First-principles data

Task: estimate the r²SCAN+SOC result for Ca₇H₁₂Cl₂ [P6̄].
Answer: spin splitting of the valence band 0.00 meV and spin-orbit-induced spin splitting in the conduction band 4 meV

Q: What does r²SCAN+SOC give for BaAuNpO₆ [C2]?
A: The spin splitting of the valence band is 98 meV, the valence-band spin-splitting coefficient α is 0.41 eV Å and the spin-orbit-induced spin splitting in the conduction band is 33 meV.

Task: estimate the r²SCAN+SOC result for AcH₃F₆ [R3m].
Answer: spin splitting of the valence band 0.00 meV and spin-orbit-induced spin splitting in the conduction band 0.00 meV

Q: What does r²SCAN+SOC give for Rb₂PO₃F (rubidium monofluorophosphate) [Pnma]?
A: The spin splitting of the valence band is 0.00 meV, the valence-band spin-splitting coefficient α is 0.00 eV Å, the spin-orbit-induced spin splitting in the conduction band is 0.00 meV and the spin-splitting strength α in the conduction band is 0.00 eV Å.

Task: estimate the r²SCAN+SOC result for NaHgReO₄ [Cmcm].
Answer: spin splitting of the valence band 0.00 meV, valence-band spin-splitting coefficient α 0.00 eV Å, spin-orbit-induced spin splitting in the conduction band 0.00 meV and spin-splitting strength α in the conduction band 0.00 eV Å

Task: estimate the r²SCAN+SOC result for CsKSiSe₃ [C2/m].
Answer: spin splitting of the valence band 0.00 meV, valence-band spin-splitting coefficient α 0.00 eV Å, spin-orbit-induced spin splitting in the conduction band 0.00 meV and spin-splitting strength α in the conduction band 0.00 eV Å

Task: estimate the r²SCAN+SOC result for AgAs2Br [P3m1].
Answer: spin splitting of the valence band 15 meV and spin-orbit-induced spin splitting in the conduction band 23 meV

Q: What does r²SCAN+SOC give for Sn2SeS [P21/m]?
A: The spin splitting of the valence band is 0.00 meV, the valence-band spin-splitting coefficient α is 0.00 eV Å, the spin-orbit-induced spin splitting in the conduction band is 0.00 meV and the spin-splitting strength α in the conduction band is 0.00 eV Å.